First-principles data

Within a learned potential, intermetallic LiMgIn (space group No. 107) is found to have a height above the crystal of the lowest other structure that a search finds, as a learned potential, and not DFT, relaxes both of -23 meV per atom.